Relaxed structures from a DFT study of these cases:
- interstitial Br in Cu (Fm-3m)
- a neutral Cu vacancy in Cu (Fm-3m)
- Br trapped at a vacancy in Cu (Fm-3m)
- Br migration by the interstitial mechanism in Cu (Fm-3m); on the way Br takes a site of Cu and pushes that atom out

They can include metastable forms, forms that only their symmetry keeps from distorting, and reference structures, such as a clean host or a free molecule. Many lattices were held, and may come from another functional. Learned potentials proposed many of the starting structures, and made any amorphous part.

A supercell (1 Br and 108 Cu atoms), relaxed in r2SCAN:
109
Lattice="0 0 10.7382 10.7382 0 0 0 10.7382 0" pbc="T T T"
Br 2.457 1.78 1.781
Cu 4.645 1.782 1.781
Cu 7.115 1.79 1.79
Cu 10.614 1.791 1.792
Cu 8.932 3.596 1.791
Cu 1.643 3.925 1.796
Cu 5.514 3.854 1.794
Cu 3.602 5.421 1.792
Cu 7.246 5.446 1.793
Cu 10.645 5.456 1.792
Cu 1.778 7.158 1.792
Cu 5.408 7.156 1.793
Cu 8.947 7.157 1.793
Cu 3.604 8.884 1.792
Cu 7.247 8.864 1.793
Cu 10.642 8.857 1.793
Cu 1.642 10.378 1.796
Cu 5.516 10.452 1.795
Cu 8.932 10.715 1.791
Cu 8.932 1.79 3.597
Cu 3.646 3.622 3.624
Cu 7.184 3.614 3.615
Cu 10.696 3.615 3.617
Cu 1.795 5.42 3.644
Cu 5.398 5.419 3.629
Cu 8.943 5.391 3.616
Cu 3.596 7.156 3.604
Cu 7.177 7.159 3.614
Cu 10.723 7.159 3.62
Cu 1.796 8.889 3.645
Cu 5.397 8.89 3.63
Cu 8.942 8.928 3.615
Cu 3.648 10.695 3.623
Cu 7.181 10.704 3.614
Cu 10.699 10.703 3.615
Cu 1.643 1.795 3.926
Cu 5.514 1.793 3.854
Cu 3.603 1.791 5.422
Cu 7.245 1.791 5.447
Cu 1.795 3.643 5.422
Cu 5.398 3.627 5.42
Cu 8.942 3.614 5.393
Cu 3.595 5.395 5.396
Cu 7.173 5.394 5.395
Cu 10.728 5.392 5.393
Cu 1.794 7.159 5.402
Cu 5.387 7.16 5.4
Cu 8.949 7.162 5.395
Cu 3.595 8.926 5.395
Cu 7.172 8.928 5.394
Cu 10.73 8.93 5.392
Cu 1.795 10.678 5.418
Cu 5.398 10.694 5.419
Cu 8.942 10.706 5.392
Cu 10.646 1.791 5.458
Cu 1.779 1.791 7.159
Cu 5.408 1.791 7.158
Cu 8.947 1.791 7.157
Cu 3.596 3.603 7.157
Cu 7.176 3.612 7.16
Cu 10.723 3.619 7.16
Cu 1.794 5.401 7.16
Cu 5.387 5.399 7.161
Cu 8.949 5.394 7.163
Cu 3.588 7.162 7.163
Cu 7.173 7.162 7.163
Cu 10.736 7.162 7.163
Cu 1.794 8.922 7.16
Cu 5.386 8.923 7.161
Cu 8.95 8.929 7.162
Cu 3.595 10.714 7.158
Cu 7.176 10.707 7.159
Cu 10.724 10.702 7.16
Cu 3.604 1.79 8.886
Cu 7.247 1.791 8.865
Cu 10.642 1.792 8.858
Cu 1.796 3.644 8.89
Cu 5.397 3.629 8.892
Cu 8.942 3.614 8.929
Cu 3.595 5.394 8.927
Cu 7.172 5.393 8.928
Cu 10.729 5.391 8.931
Cu 1.794 7.159 8.923
Cu 5.387 7.16 8.924
Cu 8.949 7.162 8.93
Cu 3.595 8.927 8.928
Cu 7.171 8.928 8.929
Cu 10.73 8.93 8.931
Cu 1.796 10.677 8.895
Cu 5.397 10.693 8.895
Cu 8.942 10.705 8.93
Cu 1.642 1.795 10.379
Cu 5.517 1.793 10.452
Cu 8.932 1.79 10.717
Cu 3.648 3.622 10.696
Cu 7.181 3.613 10.705
Cu 10.698 3.614 10.704
Cu 1.795 5.417 10.679
Cu 5.398 5.418 10.695
Cu 8.942 5.391 10.706
Cu 3.595 7.157 10.715
Cu 7.176 7.158 10.708
Cu 10.724 7.159 10.703
Cu 1.796 8.893 10.678
Cu 5.398 8.893 10.695
Cu 8.942 8.929 10.706
Cu 3.649 10.696 10.697
Cu 7.179 10.705 10.706
Cu 10.7 10.704 10.705

A supercell (1 Br and 108 Cu atoms), relaxed in r2SCAN:
109
Lattice="0 0 10.7382 10.7382 0 0 0 10.7382 0" pbc="T T T"
Br 1.501 1.497 1.575
Cu 3.837 1.848 1.829
Cu 7.205 1.801 1.799
Cu 5.422 3.635 1.791
Cu 1.846 3.836 1.828
Cu 8.817 3.77 1.786
Cu 3.634 5.422 1.791
Cu 7.118 5.417 1.791
Cu 10.712 5.409 1.793
Cu 5.417 7.117 1.791
Cu 8.902 7.128 1.792
Cu 1.801 7.207 1.799
Cu 3.772 8.817 1.786
Cu 7.127 8.903 1.792
Cu 10.624 8.853 1.793
Cu 8.854 10.624 1.793
Cu 5.409 10.713 1.793
Cu 10.073 1.891 1.87
Cu 1.892 10.068 1.87
Cu 5.418 1.793 3.631
Cu 3.623 3.624 3.618
Cu 7.146 3.617 3.619
Cu 10.7 3.616 3.613
Cu 1.792 5.417 3.63
Cu 5.389 5.389 3.611
Cu 8.927 5.4 3.617
Cu 3.617 7.145 3.619
Cu 10.706 7.146 3.61
Cu 7.16 7.16 3.606
Cu 5.4 8.927 3.617
Cu 8.924 8.924 3.607
Cu 3.616 10.7 3.613
Cu 7.146 10.706 3.61
Cu 10.702 10.701 3.622
Cu 8.822 1.785 3.762
Cu 1.785 8.821 3.764
Cu 1.854 1.857 3.867
Cu 3.644 1.793 5.427
Cu 7.118 1.791 5.418
Cu 10.707 1.795 5.41
Cu 1.792 3.644 5.427
Cu 5.389 3.61 5.39
Cu 8.927 3.614 5.4
Cu 3.61 5.389 5.391
Cu 7.16 5.392 5.393
Cu 10.711 5.388 5.39
Cu 1.791 7.117 5.418
Cu 5.392 7.16 5.393
Cu 8.932 7.163 5.392
Cu 3.614 8.927 5.4
Cu 7.162 8.932 5.392
Cu 10.706 8.928 5.403
Cu 1.795 10.708 5.41
Cu 5.388 10.711 5.39
Cu 8.928 10.706 5.402
Cu 5.41 1.791 7.13
Cu 8.907 1.791 7.135
Cu 3.617 3.617 7.149
Cu 10.705 3.608 7.149
Cu 1.791 5.411 7.13
Cu 1.792 8.908 7.136
Cu 3.608 10.706 7.15
Cu 1.799 1.8 7.188
Cu 7.16 3.603 7.16
Cu 5.392 5.392 7.161
Cu 8.932 5.39 7.162
Cu 3.603 7.16 7.16
Cu 7.162 7.162 7.162
Cu 10.716 7.16 7.16
Cu 5.39 8.932 7.163
Cu 8.933 8.933 7.164
Cu 7.16 10.717 7.16
Cu 10.716 10.716 7.152
Cu 3.738 1.787 8.83
Cu 1.786 3.74 8.829
Cu 7.128 1.791 8.902
Cu 10.642 1.793 8.862
Cu 5.397 3.612 8.926
Cu 8.925 3.605 8.923
Cu 3.612 5.397 8.926
Cu 7.162 5.39 8.93
Cu 10.707 5.399 8.928
Cu 1.791 7.128 8.902
Cu 5.39 7.162 8.931
Cu 8.934 7.165 8.932
Cu 3.605 8.926 8.923
Cu 7.164 8.934 8.932
Cu 10.714 8.925 8.922
Cu 1.793 10.643 8.863
Cu 5.398 10.708 8.929
Cu 8.925 10.714 8.922
Cu 1.884 1.886 10.148
Cu 8.852 1.791 10.618
Cu 1.792 8.852 10.616
Cu 5.409 1.794 10.707
Cu 3.618 3.618 10.7
Cu 7.147 3.61 10.703
Cu 10.7 3.618 10.704
Cu 1.793 5.409 10.707
Cu 5.389 5.389 10.708
Cu 8.928 5.403 10.703
Cu 3.61 7.147 10.703
Cu 7.16 7.16 10.714
Cu 10.714 7.151 10.714
Cu 5.402 8.928 10.703
Cu 8.923 8.923 10.713
Cu 3.618 10.701 10.704
Cu 7.151 10.715 10.714
Cu 10.691 10.691 10.692

A supercell (1 Br and 108 Cu atoms), relaxed in r2SCAN:
109
Lattice="0 0 10.7382 10.7382 0 0 0 10.7382 0" pbc="T T T"
Cu 8.967 5.384 -0.001
Cu 10.723 7.14 -0.001
Cu 5.409 10.698 0.727
Cu 7.133 1.711 1.793
Br 3.551 1.818 1.789
Cu 10.735 1.788 1.79
Cu 8.952 3.578 1.79
Cu 1.719 3.651 1.79
Cu 5.471 3.657 1.792
Cu 3.581 5.373 1.79
Cu 7.202 5.393 1.791
Cu 10.711 5.396 1.791
Cu 5.389 7.113 1.791
Cu 1.791 7.155 1.79
Cu 8.93 7.177 1.791
Cu 10.714 8.906 1.791
Cu 3.658 8.973 1.792
Cu 7.088 9.02 1.793
Cu 1.713 10.636 1.792
Cu 8.995 10.718 1.791
Cu 5.409 10.698 2.856
Cu 9.007 1.83 3.589
Cu 7.231 3.624 3.59
Cu 10.732 3.605 3.583
Cu 1.764 5.375 3.584
Cu 5.393 5.378 3.604
Cu 8.968 5.383 3.58
Cu 3.539 7.1 3.589
Cu 7.199 7.136 3.586
Cu 10.724 7.14 3.58
Cu 1.745 8.876 3.59
Cu 8.972 8.909 3.586
Cu 10.73 10.715 3.603
Cu 7.445 0.025 3.729
Cu 1.698 1.799 3.668
Cu 3.571 3.671 3.668
Cu 5.344 8.662 3.729
Cu 5.471 2.027 3.794
Cu 3.34 10.637 3.793
Cu 3.567 1.801 5.419
Cu 7.239 1.811 5.433
Cu 10.72 1.809 5.404
Cu 1.773 3.596 5.388
Cu 8.975 3.607 5.381
Cu 3.56 5.387 5.404
Cu 7.2 5.377 5.383
Cu 10.732 5.375 5.373
Cu 1.762 7.133 5.381
Cu 8.958 7.149 5.376
Cu 3.558 8.869 5.433
Cu 7.184 8.923 5.391
Cu 10.73 8.908 5.383
Cu 5.384 10.723 5.354
Cu 5.391 3.66 5.463
Cu 5.39 7.082 5.455
Cu 1.709 10.716 5.463
Cu 9.025 10.718 5.455
Cu 1.772 1.805 7.162
Cu 5.395 1.783 7.16
Cu 8.983 1.809 7.162
Cu 3.564 3.597 7.162
Cu 7.204 3.603 7.161
Cu 10.737 3.604 7.161
Cu 1.765 5.371 7.161
Cu 5.393 5.374 7.162
Cu 8.966 5.384 7.161
Cu 3.56 7.124 7.161
Cu 10.723 7.141 7.161
Cu 7.194 7.152 7.162
Cu 1.766 8.903 7.16
Cu 5.389 8.938 7.162
Cu 8.956 8.913 7.162
Cu 3.586 10.712 7.16
Cu 7.17 10.718 7.162
Cu 10.733 10.715 7.161
Cu 3.569 1.799 8.9
Cu 7.235 1.811 8.883
Cu 10.72 1.809 8.918
Cu 1.772 3.597 8.932
Cu 8.974 3.608 8.939
Cu 5.392 3.658 8.858
Cu 3.56 5.388 8.918
Cu 7.199 5.378 8.938
Cu 10.731 5.376 8.946
Cu 1.761 7.133 8.938
Cu 5.39 7.082 8.866
Cu 8.958 7.15 8.944
Cu 3.558 8.871 8.882
Cu 7.183 8.924 8.932
Cu 10.73 8.908 8.938
Cu 1.711 10.715 8.858
Cu 9.025 10.718 8.866
Cu 5.382 10.725 8.966
Cu 5.472 2.03 10.533
Cu 3.34 10.634 10.532
Cu 7.443 0.026 10.591
Cu 1.701 1.799 10.645
Cu 3.57 3.669 10.646
Cu 5.343 8.664 10.591
Cu 9.006 1.83 10.725
Cu 7.232 3.624 10.726
Cu 10.731 3.606 10.733
Cu 1.764 5.376 10.733
Cu 5.394 5.376 10.715
Cu 3.54 7.101 10.725
Cu 7.198 7.137 10.732
Cu 1.745 8.875 10.726
Cu 8.97 8.91 10.732
Cu 10.731 10.714 10.715

A supercell (1 Br and 108 Cu atoms), relaxed in r2SCAN:
109
Lattice="0 0 10.7382 10.7382 0 0 0 10.7382 0" pbc="T T T"
Cu 5.362 0 0.939
Cu 9.085 0.001 1.632
Cu 7.084 1.835 1.684
Cu 8.953 3.596 1.749
Cu 8.953 7.142 1.749
Cu 7.084 8.904 1.684
Cu 1.772 0 1.769
Cu 3.659 1.722 1.803
Cu 0.034 1.814 1.764
Cu 1.812 3.573 1.769
Cu 5.351 3.632 1.766
Cu 0.022 5.369 1.76
Cu 3.564 5.369 1.773
Cu 7.166 5.369 1.765
Cu 5.351 7.106 1.766
Cu 1.812 7.166 1.769
Cu 0.034 8.926 1.764
Cu 3.659 9.016 1.803
Cu 5.458 0 3.08
Cu 0.063 0 3.587
Br 7.686 0 3.618
Cu 1.758 1.84 3.578
Cu 9.077 1.964 3.567
Cu 0.04 3.635 3.567
Cu 7.191 3.647 3.572
Cu 3.494 3.651 3.578
Cu 1.765 5.369 3.569
Cu 5.346 5.369 3.589
Cu 8.985 5.369 3.564
Cu 0.039 7.104 3.567
Cu 3.494 7.087 3.578
Cu 7.191 7.091 3.572
Cu 9.077 8.775 3.568
Cu 1.758 8.898 3.578
Cu 3.317 0 3.7
Cu 5.303 2.147 3.7
Cu 5.301 8.591 3.7
Cu 0.025 1.825 5.392
Cu 3.551 1.822 5.405
Cu 1.787 3.6 5.389
Cu 8.973 3.618 5.391
Cu 0.02 5.369 5.387
Cu 3.552 5.37 5.393
Cu 7.182 5.369 5.391
Cu 1.786 7.139 5.389
Cu 8.974 7.121 5.392
Cu 0.025 8.915 5.393
Cu 3.55 8.916 5.405
Cu 1.728 0 5.45
Cu 5.279 -0.001 5.478
Cu 7.146 1.886 5.456
Cu 5.359 3.672 5.464
Cu 5.359 7.067 5.464
Cu 7.146 8.853 5.454
Cu 9.077 0.002 5.561
Cu 0.038 0.001 7.196
Cu 3.548 0 7.205
Cu 7.143 0 7.198
Cu 1.791 1.817 7.171
Cu 5.354 1.804 7.186
Cu 8.968 1.836 7.178
Cu 0.021 3.598 7.17
Cu 3.558 3.596 7.172
Cu 7.181 3.625 7.186
Cu 1.789 5.37 7.173
Cu 5.355 5.37 7.187
Cu 8.982 5.37 7.173
Cu 0.02 7.142 7.17
Cu 3.558 7.142 7.172
Cu 7.181 7.115 7.186
Cu 1.791 8.921 7.172
Cu 5.355 8.935 7.186
Cu 8.967 8.904 7.178
Cu 1.742 0 8.898
Cu 9.019 0.001 8.88
Cu 0.023 1.822 8.942
Cu 3.558 1.82 8.928
Cu 7.181 1.833 8.921
Cu 1.792 3.596 8.95
Cu 5.357 3.644 8.896
Cu 8.98 3.604 8.946
Cu 3.553 5.37 8.948
Cu 7.182 5.37 8.941
Cu 1.791 7.143 8.95
Cu 5.357 7.095 8.896
Cu 8.98 7.135 8.947
Cu 0.023 8.917 8.942
Cu 3.558 8.919 8.928
Cu 7.181 8.906 8.921
Cu 5.352 0 9.003
Cu 0.026 5.37 8.95
Cu 3.378 0 10.604
Cu 7.35 0.001 10.573
Cu 5.362 1.99 10.599
Cu 5.362 8.749 10.599
Cu 0.046 0 10.683
Cu 1.793 1.822 10.732
Cu 8.987 1.833 10.704
Cu 0.025 3.595 10.728
Cu 3.556 3.603 10.732
Cu 7.181 3.635 10.701
Cu 1.792 5.37 10.732
Cu 5.354 5.37 10.71
Cu 8.982 5.37 10.722
Cu 0.025 7.144 10.728
Cu 3.556 7.136 10.732
Cu 7.182 7.104 10.701
Cu 1.793 8.916 10.732
Cu 8.987 8.907 10.705

A supercell (1 Br and 108 Cu atoms), relaxed in r2SCAN:
109
Lattice="0 0 10.7382 10.7382 0 0 0 10.7382 0" pbc="T T T"
Cu 3.577 7.248 0.058
Cu 1.491 0.18 1.793
Cu 5.673 0.174 1.79
Br 3.584 1.719 1.782
Cu 7.271 1.884 1.793
Cu 10.623 1.884 1.793
Cu 8.946 3.606 1.794
Cu 1.701 3.658 1.793
Cu 5.459 3.659 1.793
Cu 7.267 5.325 1.794
Cu 10.628 5.327 1.794
Cu 3.578 5.367 1.793
Cu 1.633 6.889 1.795
Cu 5.528 6.885 1.794
Cu 8.947 7.163 1.793
Cu 2.527 8.932 1.78
Cu 4.636 8.926 1.782
Cu 7.164 8.914 1.792
Cu 10.736 8.916 1.79
Cu 8.947 10.724 1.792
Cu 3.578 7.251 3.508
Cu 7.234 0.019 3.642
Cu 10.669 0.019 3.642
Cu 8.946 1.817 3.631
Cu 3.577 3.639 3.646
Cu 7.176 3.597 3.627
Cu 10.716 3.597 3.624
Cu 1.787 5.349 3.635
Cu 5.373 5.348 3.636
Cu 8.946 5.362 3.629
Cu 7.194 7.125 3.625
Cu 10.701 7.125 3.626
Cu 8.948 8.932 3.598
Cu 3.576 10.544 3.581
Cu 1.699 1.813 3.665
Cu 5.463 1.811 3.664
Cu 1.626 8.945 3.829
Cu 5.538 8.947 3.83
Cu 1.787 0.028 5.409
Cu 5.376 0.028 5.409
Cu 8.948 0.017 5.414
Cu 3.579 1.775 5.364
Cu 7.177 1.809 5.416
Cu 10.716 1.808 5.415
Cu 1.796 3.581 5.398
Cu 5.359 3.581 5.398
Cu 8.947 3.591 5.404
Cu 0 5.357 5.4
Cu 3.578 5.405 5.381
Cu 7.159 5.356 5.401
Cu 1.784 7.126 5.407
Cu 5.379 7.126 5.406
Cu 8.947 7.13 5.402
Cu 3.58 8.922 5.42
Cu 7.236 8.939 5.455
Cu 10.665 8.939 5.455
Cu 7.164 0.02 7.158
Cu 10.735 0.02 7.159
Cu 1.797 1.806 7.159
Cu 5.36 1.806 7.159
Cu 8.947 1.812 7.16
Cu 0.007 3.588 7.162
Cu 3.576 3.586 7.16
Cu 7.152 3.589 7.162
Cu 1.797 5.356 7.161
Cu 5.36 5.355 7.16
Cu 8.947 5.355 7.163
Cu 7.168 7.126 7.162
Cu 10.728 7.126 7.161
Cu 3.579 7.152 7.16
Cu 1.77 8.94 7.16
Cu 5.393 8.94 7.159
Cu 8.949 8.936 7.158
Cu 3.579 10.734 7.158
Cu 1.784 0.03 8.903
Cu 5.379 0.029 8.903
Cu 8.948 0.019 8.904
Cu 3.579 1.778 8.946
Cu 7.179 1.809 8.901
Cu 10.714 1.809 8.904
Cu 1.796 3.582 8.926
Cu 5.36 3.582 8.925
Cu 8.946 3.591 8.922
Cu -0.001 5.356 8.926
Cu 3.578 5.403 8.939
Cu 7.159 5.356 8.925
Cu 1.782 7.122 8.912
Cu 5.38 7.123 8.912
Cu 8.947 7.128 8.922
Cu 3.58 8.921 8.888
Cu 7.239 8.938 8.861
Cu 10.66 8.939 8.862
Cu 1.624 8.946 10.475
Cu 5.538 8.948 10.476
Cu 1.699 1.811 10.647
Cu 5.466 1.808 10.647
Cu 7.234 0.018 10.678
Cu 10.669 0.019 10.679
Cu 8.945 1.816 10.694
Cu 3.578 3.639 10.678
Cu 7.175 3.597 10.699
Cu 10.716 3.596 10.701
Cu 1.787 5.349 10.691
Cu 5.372 5.349 10.689
Cu 8.946 5.363 10.698
Cu 7.192 7.126 10.699
Cu 10.702 7.126 10.7
Cu 8.948 8.932 10.717
Cu 3.577 10.548 10.713

A supercell (1 Br and 107 Cu atoms), relaxed in r2SCAN:
108
Lattice="0 0 10.7382 10.7382 0 0 0 10.7382 0" pbc="T T T"
Cu 7.133 -0.001 0
Cu 5.369 1.803 0
Cu 1.87 1.87 0
Cu 8.868 1.869 -0.001
Cu 0 3.604 0
Cu 3.608 3.608 0
Cu 7.13 3.607 0
Cu 1.803 5.369 0
Cu 5.369 5.368 0
Cu 8.935 5.368 0
Cu 0 7.132 0
Cu 3.609 7.129 0
Cu 7.13 7.128 0
Cu 1.871 8.866 -0.001
Cu 5.37 8.934 0
Cu 8.867 8.866 0.001
Cu 3.605 10.737 0
Cu 5.37 -0.001 1.803
Cu 3.596 1.801 1.801
Cu 7.144 1.801 1.802
Cu 1.801 3.594 1.801
Cu 5.369 3.586 1.801
Cu 8.937 3.594 1.801
Cu 0 5.368 1.803
Cu 3.586 5.368 1.801
Cu 7.152 5.368 1.802
Cu 1.802 7.143 1.802
Cu 8.936 7.142 1.802
Cu 5.369 7.151 1.802
Cu 3.595 8.936 1.801
Cu 7.143 8.937 1.802
Cu 1.871 -0.001 1.87
Cu 8.868 0 1.871
Cu -0.001 1.869 1.87
Cu 0 8.866 1.871
Cu 0 -0.001 3.605
Cu 3.609 -0.001 3.608
Cu 7.13 -0.001 3.609
Cu 1.802 1.801 3.594
Cu 5.369 1.801 3.586
Cu 8.936 1.801 3.596
Cu 0 3.607 3.608
Cu 3.585 3.585 3.585
Cu 7.153 3.584 3.585
Cu 1.801 5.368 3.586
Cu 5.369 5.368 3.587
Cu 8.937 5.367 3.586
Cu 0 7.128 3.608
Cu 3.585 7.152 3.585
Cu 7.153 7.152 3.585
Cu 1.801 8.937 3.595
Cu 5.369 8.937 3.586
Cu 8.937 8.936 3.594
Cu 1.804 -0.001 5.369
Cu 5.369 -0.001 5.369
Cu 8.935 -0.001 5.369
Cu 0 1.803 5.369
Cu 3.586 1.801 5.369
Cu 7.151 1.801 5.37
Cu 1.801 3.586 5.369
Cu 5.369 3.587 5.369
Cu 8.937 3.585 5.37
Cu 0 5.368 5.369
Cu 3.587 5.368 5.369
Cu 7.151 5.368 5.369
Cu 1.801 7.151 5.369
Cu 5.369 7.15 5.369
Cu 8.937 7.151 5.369
Cu 0 8.934 5.368
Cu 3.586 8.937 5.369
Cu 7.152 8.937 5.369
Cu 3.608 -0.001 7.13
Cu 7.129 -0.001 7.129
Cu 1.802 1.801 7.143
Cu 8.936 1.801 7.144
Cu 0 3.608 7.13
Cu 0 7.129 7.129
Cu 1.802 8.936 7.143
Cu 8.937 8.936 7.143
Cu 0 10.737 7.132
Cu 5.368 1.801 7.152
Cu 3.585 3.585 7.153
Cu 7.153 3.585 7.153
Cu 1.801 5.368 7.152
Cu 5.369 5.368 7.151
Cu 8.937 5.368 7.152
Cu 3.585 7.152 7.153
Cu 7.153 7.152 7.153
Cu 5.369 8.937 7.152
Cu 5.369 -0.001 8.935
Cu 8.866 -0.001 8.867
Cu 3.594 1.801 8.937
Cu 7.143 1.801 8.937
Cu 0.001 1.869 8.867
Cu 1.801 3.594 8.937
Cu 5.369 3.586 8.937
Cu 8.937 3.594 8.937
Cu 0 5.368 8.935
Cu 3.586 5.368 8.937
Cu 7.152 5.368 8.937
Cu 1.802 7.143 8.936
Cu 8.936 7.142 8.936
Cu 5.37 7.151 8.937
Cu 3.596 8.936 8.937
Cu 7.144 8.936 8.937
Cu 10.737 8.866 8.867
Cu 1.872 10.736 8.868
Br 0.001 10.736 10.737
